{"compound": "CsCuWSe4", "space_group": "I-4", "system": "element: Cs", "method": "r²SCAN+rVV10, harmonic", "square root of the one-axis MSD of cesium atoms at 298 K calculated with the r²SCAN functional [Å]": 0.161}